DFT results

When gaseous WO2(NEtMe)2⁺ (doublet, cation of: bis(ethylmethylamido)dioxotungsten) is calculated with ωB97X-D3(BJ), the lowest Hirshfeld spin population on one ethylmethylamido ligand is 0.18 and the highest Hirshfeld spin population on one ethylmethylamido ligand is 0.87. When gaseous Ta(NtBu)(NEtMe)2 (name: (tert-butylimido)bis(ethylmethylamido)tantalum) is calculated with ωB97X-D3(BJ), the lowest Hirshfeld spin population on one ethylmethylamido ligand is 0.01 and the highest Hirshfeld spin population on one ethylmethylamido ligand is 0.03.